Formula; Symmetry; Case; Functional; Remark; Result
GaScIn2N4; Cm; (100) biaxial strain, ε = +1%; PBEsol; -; "energy relative to the unstrained cell 2.939 meV/atom; mean in-plane stress, positive in tension 4.034 GPa"
CoNi3Ga4Ge4; I-42m; -1.2% strain applied along the [110] axis; PET-OMat-S (machine-learned potential); -; "energy relative to the unstrained cell 0.877 meV/atom; uniaxial stress, positive in tension -1.572 GPa"
rutile GeO2; P42/mnm; +0.8% uniaxial strain along [001]; PBEsol+D3(BJ); -; "energy relative to the unstrained cell 0.814 meV/atom; uniaxial stress, positive in tension 3.437 GPa"
Zn5STe4; R3m; [11-20]–[0001] shear strain: +2.25%; Stillinger-Weber (force field); -; "energy relative to the unstrained cell 0.972 meV/atom; shear stress 0.520 GPa"
LiScAlBiO6; R3; +3% uniaxial strain along [1-100], other dimensions held; r2SCAN+SOC; -; "energy relative to the unstrained cell 7.307 meV/atom; uniaxial stress, positive in tension 6.934 GPa"
Al3BP3As; Pmm2; (001) biaxial strain, ε = -0.5%; GFN1-xTB (tight binding); -; "energy relative to the unstrained cell 0.350 meV/atom; mean in-plane stress, positive in tension -0.601 GPa"
wurtzite CdSe; P63mc; +1.5% uniaxial strain along [11-20], other dimensions held; bond-order (force field); -; "energy relative to the unstrained cell 1.564 meV/atom; uniaxial stress, positive in tension 1.171 GPa"
Mg4SeTe3; I-42m; (001) biaxial strain, ε = +0.8%; PET-OMat-S+D3(BJ) (machine-learned potential); -; "energy relative to the unstrained cell 0.345 meV/atom; mean in-plane stress, positive in tension 0.218 GPa"
In2Ga2PAs3; R3m; +3% biaxial strain in (10-10), no Poisson relaxation; r2SCAN; -; "energy relative to the unstrained cell 20.85 meV/atom; mean in-plane stress, positive in tension 4.156 GPa"
CuNiGe3O8; Cm; (100) biaxial strain, ε = -2.25%; r2SCAN; doubtful: two programs disagree under PBEsol; energy relative to the unstrained cell 14.87 meV/atom
BeCdSe2; P-4m2; +1% biaxial strain in the (001) plane, other dimensions held; r2SCAN+D3(BJ); -; "energy relative to the unstrained cell 1.780 meV/atom; mean in-plane stress, positive in tension 1.328 GPa"
orthorhombic V2O5; Pmmn; [010]–[100] shear strain: +0.75%; MACE-MPA-0 (machine-learned potential); doubtful: it relaxed to a cell whose proportions differ from the given one's by over 8%; "energy relative to the unstrained cell 0.097 meV/atom; shear stress 0.291 GPa"